Relaxed structures from a DFT study of O on Sb's site at the Al core of the 90° Shockley partial in AlSb (F-43m)

They can include metastable forms and reference structures, such as a clean host or a free molecule. Learned potentials proposed many of the starting structures, and made any amorphous part.

The defect in the dipole's cell (Al288OSb287, charge +2, net moment 1 μB), relaxed in r2SCAN:
576
Lattice="21.3824 -21.4636 0.0156 23.9224 21.4636 -0.0279 0 0 17.4789" pbc="T T T"
Sb 22.253 -18.337 0.017
Al 24.749 -17.429 0.022
Sb 24.64 -14.756 0.013
Sb 17.071 -14.735 0.019
Al 19.603 -13.846 0.018
Al 27.131 -13.833 0.021
Sb 11.955 -11.151 0.04
Sb 19.565 -11.164 0.017
Sb 27.099 -11.169 0.01
Al 22.093 -10.279 0.011
Al 14.48 -10.202 0.039
Sb 22.128 -7.598 0.011
Sb 29.628 -7.633 0.003
Al 32.137 -6.759 0.023
Al 9.369 -6.672 0.028
Al 17.084 -6.683 0.021
Al 24.654 -6.704 0.006
Sb 32.195 -4.081 0.023
Sb 9.28 -3.996 0.037
Sb 17.224 -4.007 0.007
Sb 24.776 -4.022 0.004
Al 4.189 -3.119 0.028
Al 19.782 -3.115 0.013
Al 27.306 -3.123 -0.004
Al 8.577 0.449 0.001
Al 1.234 0.455 0.022
Al 22.604 0.463 0.021
Sb 22.999 3.121 0.008
Sb 38.589 3.093 0.016
Sb 15.715 3.344 -0.009
Al 25.547 4.035 0.005
Al 41.114 4.046 -0.005
Al 18.198 4.14 -0.003
Sb 25.68 6.71 0.006
Sb 33.325 6.661 0.042
Sb 18.228 6.779 0.005
Al 13.235 7.601 -0.012
Al 20.729 7.641 -0.001
Al 28.219 7.6 0.011
Al 35.87 7.594 0.012
Sb 13.224 10.249 -0.008
Sb 20.741 10.301 0.008
Sb 28.265 10.282 0.008
Al 15.727 11.122 0.032
Al 23.244 11.199 0
Al 30.798 11.178 0.022
Sb 23.199 13.872 -0.003
Sb 30.771 13.864 0.007
Al 18.19 14.675 -0.006
Al 25.71 14.766 -0.002
Sb 25.596 17.441 -0.012
Al 20.554 18.318 -0.015
Sb 14.504 -7.478 0.05
Sb 3.789 -0.453 0.084
Sb 20.037 -0.445 0.07
Al 15.172 0.764 0.05
Al 33.298 3.953 0.092
Sb 15.698 13.781 0.077
Al 34.716 -3.28 0.216
Al 12.676 1.21 0.196
Sb 35.246 -0.667 0.736
Sb 37.894 -0.663 1.933
Al 15.938 -3.048 2.138
Sb 31.328 -0.503 2.126
Al 26.447 0.464 2.108
Sb 11.963 3.038 2.072
Al 9.487 7.607 2.137
Sb 18.492 -18.316 2.198
Al 21.006 -17.417 2.202
Sb 28.384 -14.761 2.185
Sb 20.877 -14.744 2.199
Al 15.752 -13.876 2.203
Al 23.389 -13.853 2.196
Sb 15.748 -11.167 2.202
Sb 23.348 -11.179 2.192
Sb 30.84 -11.203 2.176
Al 33.352 -10.362 2.184
Al 18.293 -10.275 2.204
Al 25.858 -10.282 2.194
Al 10.698 -10.203 2.228
Sb 33.341 -7.716 2.189
Sb 18.335 -7.584 2.209
Sb 25.885 -7.61 2.189
Sb 10.707 -7.472 2.225
Al 20.88 -6.703 2.197
Al 28.399 -6.734 2.184
Al 13.218 -6.459 2.217
Sb 28.492 -4.055 2.18
Sb 5.521 -3.991 2.222
Sb 21.006 -4.022 2.203
Sb 13.28 -3.658 2.166
Al 38.262 -3.306 2.192
Al 31.002 -3.182 2.201
Al 23.551 -3.118 2.187
Sb 23.876 -0.448 2.168
Al 5.101 0.464 2.245
Al 42.805 0.48 2.157
Sb 4.627 3.117 2.185
Sb 19.247 3.111 2.204
Sb 26.824 3.127 2.174
Al 37.182 3.901 2.198
Al 7.103 4.036 2.167
Al 21.776 4.019 2.199
Al 29.408 4.004 2.183
Al 14.383 4.105 2.162
Sb 37.133 6.624 2.186
Sb 21.914 6.695 2.19
Sb 29.504 6.696 2.189
Sb 14.457 6.752 2.187
Al 16.963 7.599 2.195
Al 24.433 7.611 2.191
Al 32.061 7.578 2.236
Sb 16.976 10.255 2.212
Sb 24.485 10.291 2.189
Sb 32.097 10.293 2.209
Al 19.473 11.158 2.194
Al 27.008 11.196 2.192
Sb 19.434 13.827 2.193
Sb 26.989 13.879 2.187
Al 21.927 14.742 2.184
Al 29.514 14.792 2.198
Sb 21.809 17.417 2.172
Al 24.299 18.331 2.17
Sb 23.95 21.005 2.178
Al 35.835 -6.86 2.303
Al 8.058 -3.048 2.278
Sb 16.121 -0.393 2.288
Al 18.756 0.469 2.252
Sb 34.53 3.04 2.326
Sb 35.796 -4.207 2.43
Sb 7.707 -0.385 2.357
Al 33.779 0.458 2.656
Al 38.905 0.461 4.236
Sb 27.57 -0.462 4.329
Sb 41.494 -0.458 4.276
Al 30.079 0.46 4.257
Sb 15.425 2.94 4.327
Al 41.109 4.038 4.346
Al 10.773 4.065 4.288
Sb 10.754 6.723 4.297
Al 20.552 18.337 4.348
Sb 22.27 -18.332 4.384
Al 24.768 -17.429 4.382
Sb 24.638 -14.761 4.378
Sb 17.067 -14.745 4.381
Al 19.6 -13.856 4.381
Al 27.139 -13.874 4.371
Sb 11.959 -11.17 4.397
Sb 19.569 -11.176 4.38
Sb 27.086 -11.209 4.372
Al 22.096 -10.287 4.377
Al 29.59 -10.344 4.363
Al 14.481 -10.213 4.372
Sb 29.581 -7.689 4.369
Sb 22.133 -7.609 4.375
Sb 14.508 -7.488 4.354
Al 32.098 -6.899 4.374
Al 24.654 -6.709 4.372
Al 17.075 -6.64 4.383
Al 9.502 -6.434 4.408
Sb 32.089 -4.263 4.363
Sb 39.488 -4.101 4.406
Sb 24.775 -4.033 4.366
Sb 17.15 -3.947 4.383
Sb 9.635 -3.649 4.42
Al 4.166 -3.133 4.389
Al 19.742 -3.112 4.377
Al 27.298 -3.137 4.363
Sb 3.821 -0.46 4.388
Sb 20.039 -0.442 4.401
Al 1.281 0.466 4.363
Al 22.634 0.461 4.362
Sb 8.322 3.137 4.356
Sb 23.02 3.122 4.37
Sb 30.657 3.093 4.393
Sb 38.564 3.121 4.363
Al 17.947 3.94 4.363
Al 25.568 4.037 4.359
Sb 18.131 6.629 4.375
Sb 33.32 6.647 4.446
Sb 25.703 6.721 4.366
Al 13.23 7.64 4.355
Al 20.646 7.557 4.368
Al 28.244 7.629 4.368
Al 35.87 7.574 4.379
Sb 20.703 10.235 4.371
Sb 13.214 10.284 4.37
Sb 28.309 10.326 4.37
Al 15.733 11.108 4.402
Al 23.21 11.163 4.371
Al 30.848 11.263 4.383
Sb 15.716 13.755 4.447
Sb 23.182 13.842 4.367
Sb 30.883 13.986 4.374
Al 18.189 14.693 4.387
Al 25.692 14.748 4.366
Sb 25.578 17.425 4.356
Al 12.409 -2.445 4.456
Al 14.646 0.201 4.502
Al 9.062 0.54 4.545
Al 33.285 3.938 4.511
Al 34.508 -3.305 4.607
O 12.928 -0.61 4.703
Sb 33.996 -0.683 5.143
Al 11.549 0.356 5.556
Sb 31.336 -0.676 6.308
Sb 11.973 2.981 6.389
Sb 30.847 -11.212 6.543
Al 13.247 -6.568 6.537
Sb 21.013 -4.024 6.546
Al 30.954 -3.309 6.537
Al 8.033 -3.054 6.543
Al 23.558 -3.12 6.548
Sb 23.873 -0.452 6.538
Sb 37.895 -0.51 6.47
Al 26.415 0.478 6.528
Al 42.781 0.467 6.464
Sb 4.635 3.131 6.549
Sb 19.223 3.105 6.542
Al 21.765 4.015 6.541
Al 7.116 4.052 6.539
Al 14.387 4.054 6.478
Sb 14.436 6.71 6.527
Sb 21.908 6.69 6.549
Al 9.505 7.59 6.494
Al 24.432 7.602 6.547
Sb 26.985 13.869 6.547
Al 21.927 14.747 6.549
Al 29.51 14.779 6.548
Sb 21.812 17.427 6.536
Al 24.305 18.34 6.537
Sb 23.964 21.017 6.504
Sb 18.47 -18.326 6.561
Al 20.995 -17.429 6.565
Sb 20.866 -14.754 6.568
Sb 28.39 -14.749 6.556
Al 23.383 -13.866 6.564
Al 15.796 -13.83 6.565
Sb 23.338 -11.192 6.564
Sb 15.767 -11.136 6.551
Al 18.308 -10.263 6.559
Al 25.849 -10.3 6.554
Al 33.347 -10.337 6.573
Al 10.696 -10.221 6.578
Sb 33.336 -7.687 6.584
Sb 18.346 -7.579 6.551
Sb 25.866 -7.632 6.558
Sb 10.711 -7.497 6.575
Al 35.841 -6.852 6.64
Al 28.382 -6.777 6.559
Al 20.889 -6.702 6.556
Sb 28.443 -4.11 6.556
Sb 5.507 -4.007 6.561
Sb 13.34 -3.831 6.58
Al 38.222 -3.192 6.567
Al 15.95 -3.083 6.643
Sb 7.566 -0.408 6.58
Al 5.018 0.471 6.572
Al 18.749 0.464 6.568
Sb 26.804 3.138 6.551
Al 29.371 4.033 6.551
Al 37.277 4.024 6.583
Sb 29.49 6.717 6.56
Sb 37.191 6.711 6.561
Al 16.943 7.576 6.555
Al 32.041 7.604 6.6
Sb 16.968 10.236 6.583
Sb 24.483 10.282 6.551
Sb 32.088 10.308 6.572
Al 19.47 11.133 6.555
Al 27.007 11.186 6.552
Sb 19.445 13.799 6.556
Sb 35.807 -4.199 6.719
Sb 16.094 -0.406 6.683
Sb 34.738 3.091 6.7
Al 35.464 0.502 7.022
Sb 11.327 -0.447 8.25
Sb 27.737 -0.458 8.648
Al 30.336 0.455 8.608
Al 39.148 0.45 8.602
Al 10.792 4.018 8.593
Sb 22.269 -18.334 8.747
Al 24.769 -17.43 8.748
Sb 24.647 -14.756 8.747
Al 27.139 -13.834 8.727
Sb 27.102 -11.17 8.737
Al 22.092 -10.279 8.747
Al 29.619 -10.315 8.732
Al 14.491 -10.245 8.738
Sb 22.127 -7.6 8.747
Sb 29.63 -7.642 8.744
Sb 14.53 -7.541 8.709
Al 17.097 -6.706 8.75
Al 24.653 -6.705 8.742
Sb 39.479 -4.128 8.724
Sb 24.777 -4.024 8.737
Al 11.844 -3.059 8.703
Al 19.799 -3.13 8.745
Al 27.306 -3.123 8.732
Sb 20.085 -0.461 8.696
Sb 41.655 -0.465 8.682
Al 1.269 0.46 8.737
Al 22.637 0.461 8.704
Sb 8.324 3.13 8.729
Sb 23.003 3.121 8.726
Sb 30.689 3.113 8.708
Sb 15.577 3.266 8.724
Al 25.55 4.037 8.731
Al 41.112 4.047 8.731
Al 18.101 4.068 8.739
Sb 10.747 6.683 8.66
Sb 18.189 6.724 8.743
Sb 25.682 6.713 8.737
Al 13.226 7.598 8.713
Al 20.697 7.61 8.738
Al 28.222 7.604 8.746
Al 35.868 7.586 8.745
Sb 13.219 10.246 8.725
Sb 20.727 10.278 8.744
Sb 28.269 10.288 8.743
Al 23.233 11.187 8.736
Sb 23.197 13.865 8.733
Sb 30.784 13.875 8.744
Al 18.188 14.673 8.731
Al 25.71 14.766 8.732
Sb 25.602 17.444 8.721
Al 20.551 18.317 8.722
Sb 17.069 -14.735 8.754
Al 19.601 -13.846 8.753
Sb 11.956 -11.163 8.767
Sb 19.563 -11.164 8.75
Al 32.135 -6.761 8.762
Al 9.386 -6.659 8.771
Sb 32.192 -4.082 8.762
Sb 9.305 -3.974 8.764
Sb 17.246 -4.031 8.767
Al 4.198 -3.115 8.752
Sb 3.843 -0.443 8.777
Al 8.775 0.479 8.768
Sb 38.587 3.094 8.754
Al 33.298 3.95 8.829
Sb 33.324 6.657 8.777
Al 15.723 11.117 8.767
Al 30.802 11.185 8.761
Sb 15.696 13.776 8.814
Al 34.714 -3.281 8.956
Al 15.116 0.666 8.96
Sb 35.241 -0.668 9.477
Al 12.672 0.656 10.288
Sb 37.89 -0.661 10.673
Sb 13.326 -3.935 10.822
Al 26.452 0.462 10.835
Sb 11.941 3.167 10.838
Sb 18.492 -18.311 10.933
Al 21.009 -17.414 10.931
Sb 20.876 -14.741 10.934
Sb 28.378 -14.718 10.907
Al 15.751 -13.878 10.94
Al 23.39 -13.851 10.928
Sb 15.744 -11.171 10.935
Sb 23.345 -11.176 10.93
Sb 30.851 -11.232 10.908
Al 33.353 -10.363 10.92
Al 18.292 -10.287 10.942
Al 25.858 -10.283 10.925
Sb 33.34 -7.716 10.927
Sb 18.336 -7.598 10.948
Sb 25.882 -7.609 10.927
Al 20.879 -6.708 10.934
Al 28.398 -6.735 10.922
Al 13.259 -6.636 10.886
Sb 28.489 -4.054 10.92
Sb 21.018 -4.026 10.939
Al 38.26 -3.305 10.931
Al 30.998 -3.182 10.941
Al 15.951 -3.105 10.912
Al 23.56 -3.119 10.923
Sb 31.319 -0.503 10.869
Sb 23.884 -0.449 10.879
Al 18.988 0.464 10.92
Al 42.805 0.485 10.88
Sb 4.626 3.118 10.92
Sb 19.281 3.125 10.921
Sb 26.825 3.125 10.903
Al 37.18 3.899 10.936
Al 21.802 4.032 10.919
Al 29.407 3.998 10.917
Al 7.077 4.097 10.883
Al 14.388 4.161 10.912
Sb 37.13 6.621 10.923
Sb 21.925 6.704 10.923
Sb 29.5 6.687 10.924
Sb 14.455 6.795 10.924
Al 9.508 7.569 10.859
Al 16.971 7.612 10.932
Al 24.441 7.616 10.924
Sb 16.979 10.264 10.948
Sb 24.486 10.295 10.924
Sb 32.088 10.271 10.945
Al 19.477 11.163 10.929
Al 27.008 11.196 10.927
Sb 19.436 13.831 10.929
Sb 26.986 13.879 10.922
Al 21.929 14.745 10.919
Al 29.51 14.786 10.931
Sb 21.811 17.419 10.906
Al 24.301 18.334 10.901
Sb 23.951 21.008 10.882
Al 10.69 -10.24 10.961
Sb 10.703 -7.526 10.955
Al 35.834 -6.86 11.04
Sb 5.504 -3.993 10.953
Al 8.033 -3.055 10.982
Sb 16.46 -0.458 10.964
Al 5.119 0.465 10.953
Al 32.056 7.562 10.972
Sb 7.733 -0.376 11.066
Sb 34.527 3.038 11.065
Sb 35.795 -4.208 11.169
Al 33.772 0.457 11.396
Sb 12.812 -0.465 12.736
Sb 41.503 -0.454 13.008
Al 30.066 0.458 13
Al 38.911 0.463 12.974
Sb 22.259 -18.331 13.117
Al 24.757 -17.426 13.117
Sb 24.634 -14.758 13.114
Sb 17.063 -14.735 13.127
Al 19.6 -13.856 13.121
Al 27.13 -13.86 13.108
Sb 11.957 -11.186 13.138
Sb 19.565 -11.176 13.125
Sb 27.083 -11.198 13.109
Al 29.595 -10.351 13.091
Al 22.093 -10.284 13.118
Al 14.485 -10.237 13.123
Sb 29.582 -7.694 13.103
Sb 22.126 -7.604 13.12
Sb 14.509 -7.528 13.109
Al 32.098 -6.9 13.114
Al 17.073 -6.673 13.127
Al 24.651 -6.708 13.113
Al 9.447 -6.556 13.144
Sb 32.088 -4.263 13.102
Sb 39.491 -4.097 13.143
Sb 17.177 -3.981 13.133
Sb 24.772 -4.03 13.11
Al 4.152 -3.131 13.123
Al 12.143 -3.057 13.055
Al 19.766 -3.115 13.117
Al 27.295 -3.135 13.103
Sb 3.783 -0.46 13.074
Sb 20.136 -0.451 13.139
Sb 27.55 -0.458 13.075
Al 1.255 0.466 13.074
Al 15.282 0.465 13.148
Al 22.697 0.459 13.1
Sb 15.566 3.135 13.064
Sb 23.039 3.124 13.096
Sb 30.649 3.09 13.133
Sb 38.565 3.123 13.102
Sb 8.231 3.27 13.113
Al 18.073 4.029 13.107
Al 25.578 4.035 13.093
Al 41.109 4.045 13.086
Al 10.738 4.07 13.081
Sb 10.749 6.729 13.062
Sb 18.178 6.695 13.114
Sb 25.703 6.716 13.102
Al 20.687 7.593 13.108
Al 28.239 7.615 13.105
Al 35.867 7.564 13.119
Al 13.225 7.653 13.106
Sb 13.214 10.295 13.112
Sb 20.719 10.262 13.109
Sb 28.291 10.305 13.107
Al 15.735 11.113 13.141
Al 23.223 11.176 13.11
Al 30.827 11.22 13.121
Sb 23.184 13.851 13.105
Sb 30.837 13.927 13.111
Al 18.192 14.697 13.125
Al 25.693 14.75 13.104
Sb 25.569 17.425 13.092
Al 20.556 18.34 13.085
Sb 9.471 -3.819 13.151
Sb 33.316 6.64 13.186
Sb 15.718 13.76 13.185
Al 34.507 -3.304 13.347
Al 33.28 3.932 13.252
Al 8.739 0.675 13.357
Sb 33.992 -0.681 13.884
Al 11.086 0.606 14.416
Sb 31.331 -0.675 15.049
Sb 37.902 -0.507 15.21
Al 42.784 0.468 15.202
Al 9.487 7.609 15.244
Sb 23.968 21.021 15.24
Sb 18.467 -18.325 15.3
Al 20.991 -17.43 15.306
Sb 20.866 -14.754 15.309
Sb 28.364 -14.709 15.313
Al 23.382 -13.865 15.305
Al 15.792 -13.817 15.319
Sb 23.337 -11.19 15.304
Sb 30.842 -11.197 15.284
Sb 15.757 -11.118 15.323
Al 18.306 -10.263 15.308
Al 25.849 -10.301 15.299
Al 33.348 -10.335 15.318
Al 10.692 -10.239 15.321
Sb 33.338 -7.685 15.325
Sb 18.34 -7.58 15.308
Sb 25.865 -7.631 15.3
Sb 10.707 -7.526 15.323
Al 28.381 -6.777 15.293
Al 20.883 -6.696 15.306
Al 13.256 -6.606 15.313
Sb 28.442 -4.109 15.295
Sb 5.467 -4.032 15.304
Sb 21.013 -4.017 15.301
Sb 13.325 -3.897 15.325
Al 30.954 -3.309 15.277
Al 38.225 -3.19 15.306
Al 7.975 -3.069 15.314
Al 15.94 -3.064 15.339
Al 23.557 -3.116 15.296
Sb 7.335 -0.449 15.329
Sb 23.856 -0.445 15.32
Al 4.856 0.455 15.314
Al 18.895 0.462 15.328
Al 26.403 0.478 15.287
Sb 4.591 3.13 15.296
Sb 11.974 3.078 15.279
Sb 19.291 3.121 15.285
Sb 26.797 3.138 15.297
Al 21.81 4.025 15.281
Al 29.365 4.029 15.294
Al 37.279 4.025 15.325
Al 7.048 4.104 15.319
Al 14.444 4.084 15.264
Sb 14.449 6.737 15.271
Sb 21.929 6.701 15.291
Sb 29.485 6.711 15.302
Sb 37.19 6.713 15.306
Al 16.96 7.598 15.299
Al 24.446 7.605 15.288
Al 32.037 7.594 15.342
Sb 16.975 10.255 15.324
Sb 24.484 10.283 15.293
Sb 32.082 10.293 15.314
Al 19.479 11.145 15.296
Al 27.005 11.178 15.293
Sb 19.448 13.809 15.295
Sb 26.97 13.857 15.288
Al 21.931 14.753 15.289
Al 29.491 14.755 15.29
Sb 21.813 17.431 15.275
Al 24.306 18.343 15.279
Al 35.844 -6.85 15.38
Sb 16.327 -0.4 15.41
Sb 34.738 3.092 15.441
Sb 35.81 -4.196 15.457
Al 35.468 0.503 15.76
Sb 10.973 -0.56 16.864
Al 39.156 0.45 17.344
Al 11.803 -3.05 17.407
Sb 27.735 -0.457 17.398
Sb 41.666 -0.463 17.426
Al 30.335 0.457 17.351
Sb 8.308 3.128 17.45
Al 10.749 4.108 17.439
Sb 10.731 6.752 17.426
Al 29.612 -10.303 17.473
Sb 39.482 -4.126 17.465
Sb 30.687 3.115 17.451
